Crystal; Space group; System; Method; Remark; Theoretical band gap [eV]
Ca3 Cd1 O4; R-3m; -; vdW-DF; -; 2.72
Mg4 Ni3 Pd3 Ta2; P4/mmm; -; HSE06; -; 0.00
K2 S3; Cmc21; -; HSE12; -; 2.78
scheelite-type SrMoO4; I41/a; at 16 GPa; DSH; -; 6.65
NiTa2O6; P-421m; -; PBE0; -; 5.13
Al3 Co1 Ni2 Ru2; R3m; +3% [1-100] uniaxial strain; HSEsol; -; 0.00
Ga2 In1 P2 Sb1; Imm2; +1.5% (010) biaxial strain, out-of-plane dimension fixed; r2SCAN; -; 0.23
Cd2 Ti1 Zn1; P4/mmm; fixed TiZnIn2 cell; LDA (VWN); -; 0.00
Mg3 Pb3 Se2 Te4; P3m1; fixed Mg3Cd3Se2Te4 cell; HSE12s; -; 0.75
HfPt2S2Se4; P3m1; -1.6% biaxial strain in the (0001) plane; sX-LDA; -; 0.51
BaHfPb2O6; F-43m; -; DD-RSH-CAM; -; 4.92
H1 Nd1 S1; P4/nmm; -; HSE06; -; 0.25
Cr5 Cu1 Se8; F-43m; under biaxial strain of -1.2% in the (001) plane; r²SCAN-L; -; 0.00
Cd2 Se5 Zn3; I-4m2; under biaxial strain of +3.6% in the (001) plane; r²SCAN+D3(BJ); -; 1.33
Rb4O8ICl3; Imm2; -; HSE06; -; 3.10
Ba1 Bi2 Pd1; Cmcm; -; HSE06; -; 0.00
CdGa4As4Se; R3m; +3% uniaxial strain along [11-20]; PBEsol; doubtful: the gap is so narrow that the bands may be crossed or inverted; 0.09
C1 Ge1 N2; P63/mmc; -; HSE06; -; 0.91
Ni2 Pd1 Pt2 Ru1; P4/mmm; under biaxial strain of -1% in the (001) plane; HSE06; -; 0.00
Au8 Ga4 Li1 Mg1 Zn2; I4/mmm; fixed LiMgRh8Zn2Ga4 cell; TM; -; 0.00
Al1 Co8 Nb1 Ti2; Fmmm; -; HSE06; -; 0.00
Cu6 Ni1; R-3; -; HSE06; -; 0.00
Cd2 Se3 Sn2 Te1; Amm2; -; rVV10; -; 0.00
La2 Li1 Nb1 O6; P21/c; under biaxial strain of +1.2% in the (001) plane; HSE06; -; 5.11